{"compound": "Li₆CSe", "space_group": "P6̄m2", "method": "r²SCAN", "density of states within about 0.2 eV of the Fermi level [states/eV per atom]": 0.088}
{"compound": "KRbSn₂O₃", "space_group": "R3̄m", "system": "+1.6% (0001) biaxial strain", "method": "DFT-LDA", "energy relative to the unstrained cell [meV/atom]": 3.246, "mean in-plane stress, positive in tension [GPa]": 1.721}